Computed values

Cs3InAs2 [Ibam, orthorhombic] | r²SCAN + spin-orbit coupling | spin-splitting energy ΔE (VB) 0.00 meV | valence-band spin-splitting strength α_v 0.00 eV Å | spin splitting of the conduction band 0.00 meV | coefficient α of the linear-in-k spin splitting in the conduction band 0.00 eV Å
Rb3V2Cl9 [P63/mmc, hexagonal] | HSE06 | magnitude of the largest V magnetic moment within atomic spheres 1.71 μB
CoVS2 [Pnma, orthorhombic] | r²SCAN | product of resistivity and electron mean free path along the least favourable axis 323 ×10⁻¹⁶ Ω m² | transport spin polarization 54 %
Rb3BiPa2O9 [P-3m1] | r²SCAN shifted to the HSE06 gap + spin-orbit coupling | refractive index perpendicular to the c axis at 589 nm 2.20 | index of refraction for c-polarized light (589 nm) 2.19
AcAu3Si [I4mm, tetragonal] | r²SCAN | D(E_F) with spin-orbit interaction 0.46 per eV per atom
La8IrAl2 [C2/m, monoclinic] | r²SCAN | free-carrier plasma frequency 2.39 eV | root-mean-square Fermi velocity 2.76 ×10⁵ m/s | ρ_0 × λ 25.2 ×10⁻¹⁶ Ω m² | min. plasma freq. 2.05 eV | largest principal plasma frequency 2.74 eV | product of resistivity and electron mean free path along the most favourable axis 20.2 ×10⁻¹⁶ Ω m²
C8H10Br2 [C2/c, monoclinic] | r²SCAN+rVV10 | hole eff. mass (b direction) 2.1 m_e | hole effective mass m_h* at 7° from [001] 12 m_e | hole effective mass at 7° from the a* axis 17 m_e
Np3PN6 [Cmc21] | r²SCAN shifted to the HSE06 gap | n_a(589 nm) 2.66 | n (E ∥ b, λ = 589 nm) 3.01 | index of refraction for c-polarized light (589 nm) 3.38